{"formula": "MFM capacitor at V = 0 (film: Pca21 Hf0.5Zr0.5O2 (001), both electrodes: W (110))", "case": "8 cation planes thick, ordered alloy, bcc W strained to fit the film, abrupt single-domain model, polarization counted from cubic fluorite, with 1/2 O removed and 1/2 F added for each outermost cation at its top interface, polarized away from the top interface, at the interface that the polarization points away from", "xc": "r2SCAN+rVV10", "remark": "not checked against measurements", "areal density of contacts from the film's Zr to the electrode's W [per nm²]": 11.4, "shortest length of contacts from the film's Zr to the electrode's W [Å]": 2.91, "mean length of contacts from the film's Zr to the electrode's W [Å]": 3.46, "areal density of contacts from the film's Hf to the electrode's W [per nm²]": 11.4, "shortest length of contacts from the film's Hf to the electrode's W [Å]": 2.92, "mean length of contacts from the film's Hf to the electrode's W [Å]": 3.53}